First-principles data

- amorphous indium gallium zinc oxide with an atomic ratio of In:Ga:Zn = 1:3:2, O atom (bonded to 1 In, 1 Ga and 1 Zn; 3.42 Å from the defect) at an O vacancy with one H 3.8 Å away (charge -1; as H on metal; the missing O was bonded to 3 Ga; the metals nearest to the vacant site are Ga at 1.4 Å, In at 2.1 Å, Zn at 2.4 Å, Ga at 3.3 Å and Ga at 3.4 Å): DFT (r2SCAN) (remark: such values missed their lab check; a learned potential made the glass; metals trap two of the electrons, and in HSE06 such forms are almost never as stable as charge +1) quadrupole coupling C_Q of ¹⁷O 4.15 MHz, field-gradient asymmetry η 0.25
- As-substituted 2H-MoS<sub>2</sub> (P63/mmc, 1.56% of S replaced, N_As = 5.8×10²⁰ cm⁻³), charge-neutral periodic doped supercell of the layered bulk, at the pristine r2SCAN+rVV10 lattice parameters: r2SCAN on r2SCAN+rVV10 geometries (remark: not checked against measurements) change from spin-orbit coupling in the Fermi level's depth in the band (undoped host with as many holes in rigid bands) 0.000 eV
- reaction 5 MoF5(g) + 34/3 SiH3CH3(g) → Mo5Si3(s) + 25/3 SiF3CH3(g) + 31/2 H2(g) + 3 CH4(g): CCSD(T) with measured sublimation enthalpies and rev-vdW-DF2's formation energy of the solid reaction enthalpy at 298 K -46.08 eV
- amorphous In-Zn oxide (In:Zn = 1:3), O atom (bonded to 1 In and 3 Zn; 3.73 Å from the defect) at an O vacancy with one H 3.4 Å away (charge -1; as H on metal; the missing O was bonded to 4 Zn; the metals nearest to the vacant site are In at 1.8 Å, Zn at 1.9 Å, Zn at 1.9 Å, Zn at 2.7 Å and Zn at 3.1 Å): LAK on r2SCAN geometries (remark: such values missed their lab check; a learned potential made the glass; it may ionize in a larger cell; metals trap two of the electrons, and in HSE06 such forms are almost never as stable as charge +1) quadrupole coupling C_Q of ¹⁷O 2.41 MHz
- beta-Si<sub>3</sub>N<sub>4</sub> (space group No. 176), Si-Al pair (Si<sub>N</sub>–Al<sub>Si</sub>), N site in a shell of 3 Si, mean radius 1.73 Å, charge states +3 and +2 with net moments of 1 μB and 0 μB respectively, the +2 state being metastable: hybrid DFT (HSE06) (remark: one charge is never the lowest (negative U)) mass-weighted displacement ΔQ between the charge states (+3/+2) 1.95 amu^½ Å, largest displacement of an atom between the charge states (+3/+2) 0.26 Å
- the aqueous cleavage of the Zn-O bond of Zn(OH)(H2O)2-OIn(OH)2(H2O) (a cluster model of an oxide of In, Ga, Zn or Sn, such as IGZO or ITO) by H3PO4, 3 further explicit waters, etchant at 1 mol/L, a path on which the metal first binds the new group: r2SCAN-D4/SMD//B3LYP-D4 (remark: this method missed its lab check; a lower path may exist; the metal has fewer neighbors than in many solids, so may react far more easily than its film; the metal may hold too few waters; ωB97M-V's barriers on metals are below measured ones; forms with a further bridge, which can be much lower, were left out) log10 of the Eyring rate per bond in s⁻¹ (25 °C, 1 mol/L of etchant) 7.6
- reaction Al(iPr-amd)(C2H5)2* → Al(iPr-amd)(C2H5)* + C2H5* on Al/Cu-terminated η2-CuAl(001) (axes b < c < a), iPr-amd: N,N'-diisopropylacetamidinate: optB88-vdW//rev-vdW-DF2 (remark: the same calculation in rev-vdW-DF2 missed its lab check; the barrier may be too low, as DFT didn't follow the whole path) activation barrier from the adsorbed reactant 0.23 eV, energy of the transition state relative to the gas-phase reactant -1.29 eV
- amorphous indium zinc oxide with an atomic In:Zn ratio of 1:2, O atom (bonded to 1 In and 3 Zn; 3.33 Å from the defect) at interstitial H (charge -1; as H on metal; nearest metals In at 1.9 Å, In at 2.0 Å, Zn at 2.8 Å, In at 2.9 Å and Zn at 3.1 Å): HSE06 on r2SCAN geometries (remark: such values missed their lab check; a learned potential made the glass; usually not the lowest form at this charge; the sign means little, as η is near 1) quadrupole coupling C_Q of ¹⁷O -2.34 MHz
- (101) surface of α-cristobalite SiO<sub>2</sub> with 4.9 Q³ silanols/nm², band of the C-C stretch of CH bonded to two C and Ru (mixed with the bend of CH bonded to two C and Ru; the lower in wavenumber of 2 such; 2 modes per cell) at the reacting site before the step O-Ru(EtCp)* + N2H4 → O-Ru(NHNH2)* + EtCpH (earlier: Ru(EtCp)(dmpd) binds at O-H and loses dmpd as Hdmpd; dmpd = 2,4-dimethylpentadienyl), in-plane cell area of 1.6 nm²: DFT-PBEsol (remark: another conformer than in r2SCAN+rVV10) mean length of the stretching bonds 1.439 Å
- θ-Al<sub>2</sub>O<sub>3</sub>, substitutional Mg on the Al site (Mg<sub>Al</sub>), charge +1, spin 1, on the Al site with 6 O at a mean 1.93 Å, about Cs symmetry, nucleus: O with 3 Al at 1.77 to 1.87 Å, 2.62 Å from the atom with the most spin, mean of 2 alike: hybrid DFT (HSE06) principal ¹⁷O hyperfine value (smallest in size) -0.12 MHz, principal ¹⁷O hyperfine value (middle in size) -0.14 MHz, principal ¹⁷O hyperfine value (largest in size) -16.2 MHz, core-polarization part of the isotropic ¹⁷O hyperfine coupling 4.31 MHz
- the aqueous cleavage of the Si-O bond of Si(OH)F2-OSiH3 (a cluster model of SiO2) by acid hydrolysis with H3O⁺, 2 further explicit waters, etchant at 1 mol/L, associative path: ωB97M-V/SMD//B3LYP-D4 (remark: this method missed its lab check; probably too high, as the hydronium must stay beside the bond) electronic energy of the third intermediate relative to the separated reactants (adduct) -2.7 kJ/mol, electronic energy of the fourth transition state relative to the separated reactants (Si-O breaks) 5.2 kJ/mol, electronic energy of the product complex relative to the separated reactants -7.9 kJ/mol
- 2H-AlN, Zr-Zn pair (Zr<sub>Al</sub>–Zn<sub>Al</sub>), charge -1, spin 1/2, about Cs symmetry, nucleus: Zn with 4 N at 1.99 to 2.06 Å, part of the defect, 2.87 Å from the atom with the most spin: r2SCAN on HSE06 geometries (remark: the sign means little, as η is near 1) quadrupole coupling eQVzz/h of ⁶⁷Zn -14.0 MHz